DFT results

Calculations on ScGaN2 (scandium gallium nitride) (space group P4/mmm) (under biaxial strain of +1% in the (100) plane) with HSEsol yield a computed electronic band gap of 0.19 eV.
With HSE03, we obtain for GeSi2N4 (space group R3m) (+1.5% uniaxial strain along [0001]) a computed electronic band gap of 3.52 eV.